Within DD-PBE0 on HSE06 geometries, Sr_Hf-Sr_Hf in ferroelectric orthorhombic HfO₂ (charge 0, spin 1, about C1 symmetry, nucleus: Sr with 8 O at 2.32 to 3.02 Å, part of the defect, 2.32 Å from the atom with the most spin) (remark: the electron may be partly the host's own) is found to have a quadrupole coupling eQVzz/h of ⁸⁷Sr of 46.4 MHz and a net spin on the atom (in its Voronoi cell) of 0.029 electrons.

The reaction O-La(iPrCp)2* + O3 → O-La(iPrCp)(iPrCpO3)* (oxidant's insertion; following O-H* + La(iPrCp)3 → O-La(iPrCp)2* + iPrCpH; the grafted La is bonded to two O and two OH of the surface) on hydroxylated (101) surface of α-cristobalite SiO₂, 4.9 OH nm⁻², all single silanols (1.63 nm² cell) was studied in HSE06-D3(BJ)//r2SCAN+rVV10 (remark: not checked against measurements; a barrierless path may exist; a higher saddle may lie on the way; its electronic state is in doubt; one determinant describes ozone poorly; other bonds change too; the reference surface relaxed to a lower form), where its reverse barrier equals 2.95 eV.

Hᵢ-Ti_Ga in monoclinic Ga₂O₃ (charge +1, spin 1/2, on the Ga site with 6 O at a mean 2.00 Å, about C1 symmetry, nucleus: Ti with 6 O at 1.95 to 2.21 Å, part of the defect and with the most spin) was studied in r2SCAN on HSE06 geometries (remark: not checked against measurements), where its quadrupole coupling eQVzz/h of ⁴⁷Ti equals -30.3 MHz.

Within HSE06, H-decorated O vacancy near the interface of amorphous Al₂O₃ on amorphous SiO₂ (0.5 Å into the amorphous SiO2 from interface 1) (remark: one site in one model; the passivant doesn't stay bonded at the defect; its depth differs with its charge) is found to have a net spin moment (charge state +3) of 0.00 μB, a length of the H atom's shortest bond, to O (charge state +3) of 0.965 Å and an intrinsic atomic orbital (IAO) charge of the H atom (charge state +3) of 0.44 e.